Computed values

Within r²SCAN molecular dynamics, the recoil ejection of Hf from the surface of reconstructed, initially unterminated m-HfO2(001) with 2 F substituting for each O (2.8 per nm²) (kick along the outward normal to the Hf atom, which has 4 Hf-O and 2 Hf-F bonds to the surface and lies 1.21 Å below the highest atom, 1.06 nm² cell at 0 K, one trajectory after a recoil of 17.24 eV, the departing fragment being the kicked atoms with any ligands that hung on them, less any that have broken away) is found to have a retarding force on the leaving fragment at 13.74 fs of 6.82 eV/Å, a retarding force on the leaving fragment at 25.52 fs of 6.04 eV/Å, a retarding force on the leaving fragment at 41.54 fs of 5.93 eV/Å, a retarding force on the leaving fragment at 58.96 fs of 5.03 eV/Å, a retarding force on the leaving fragment at 79.94 fs of 4.56 eV/Å and a retarding force on the leaving fragment at 109.33 fs of 0.22 eV/Å.
The recoil ejection of Cl from the surface of Cl-modified Si(100) (10.2 Cl atoms/nm² added to the clean p(2×2) buckled-dimer surface) (kick along the outward normal to the Cl atom, which has 1 Cl-Si bond to the surface and is outermost, 1.18 nm² cell at 0 K, one trajectory after a recoil of 3.683 eV, the departing fragment being the kicked atoms with any ligands that hung on them, less any that have broken away) was studied in r²SCAN molecular dynamics, where its retarding force on the leaving fragment at 13.4 fs equals 2.01 eV/Å, its retarding force on the leaving fragment at 25.2 fs equals 2.46 eV/Å, its retarding force on the leaving fragment at 46.36 fs equals 2.57 eV/Å, its retarding force on the leaving fragment at 81.38 fs equals -0.60 eV/Å, its retarding force on the leaving fragment at 152.93 fs equals -0.73 eV/Å and its retarding force on the leaving fragment at 220.49 fs equals 0.83 eV/Å.